DFT results

We ran r2SCAN+rVV10 on KBaP7 in P21/m and found that its density is 2.44 g/cm3 and its energy of cohesion is 3.60 eV atom⁻¹. When YMgH5 in P4/mmm is calculated with DFT (r2SCAN), the density is 3.23 g/cm3, the E_hull (compound itself excluded from the hull) is 61 meV per atom and the energy of cohesion is 2.96 eV atom⁻¹. We ran r2SCAN+rVV10 on WTc2Ga in Fm-3m and found that its density is 12.89 g/cm3, its E_hull (compound itself excluded from the hull) is 14 meV per atom, its energy of cohesion is 6.36 eV atom⁻¹ and its electronic DOS g(EF) is 0.57 per eV per atom. We ran DFT (r2SCAN) on NaTh3As4 in R-3m and found that its density is 7.59 g/cm3, its energy of cohesion is 5.17 eV atom⁻¹ and its electronic DOS g(EF) is 0.281 per eV per atom. When Bi2CdS4 in C2/m is calculated with r2SCAN+rVV10, the density is 5.96 g/cm3, the E_hull (compound itself excluded from the hull) is 49 meV per atom and the energy of cohesion is 3.16 eV atom⁻¹. We ran DFT (r2SCAN) on cubic antiperovskite lithium oxide chloride and found that its density is 2.10 g/cm3, its E_hull (compound itself excluded from the hull) is 25 meV per atom and its energy of cohesion is 3.77 eV atom⁻¹. When rubidium metavanadate in Pbcm is calculated with DFT (r2SCAN), the density is 3.56 g/cm3, the E_hull (compound itself excluded from the hull) is -20 meV per atom and the energy of cohesion is 5.33 eV atom⁻¹. We ran vdW-DF-cx on AcMgI in P-3m1 and found that its density is 5.34 g/cm3 and its electronic DOS g(EF) is 0.71 per eV per atom.